First-principles data

CdScInO₄ (space group No. 160) / PBE / conduction-band effective mass: 0.24 m0
MnCdC₂O₆ (space group No. 148) / r²SCAN+rVV10 / conduction-band effective mass: 0.75 m0
Sn₄S₅Se₃ (space group No. 8) / PBEsol / conduction-band effective mass: 0.34 m0
Pb₂ZrTiO₆ (PZT 50/50) (space group No. 25), (001)-plane biaxial strain: -0.5% / LDA+U / conduction-band effective mass: 0.32 m0
Ga₂AlAs₃ (space group No. 8), -1.5% [100] uniaxial strain / PBE / conduction-band effective mass: 0.04 m0
Ga2AlBAs4 (space group Pm), +1.5% uniaxial strain along [100], other dimensions held / PBE / conduction-band effective mass: 0.19 m0
LiAuRe₂O₈ (space group No. 82) / PBE+U / conduction-band effective mass: 0.77 m0
K2GeF6 (space group P-3m1), +0.75% uniaxial strain along [0001] / r²SCAN / conduction-band effective mass: 0.68 m0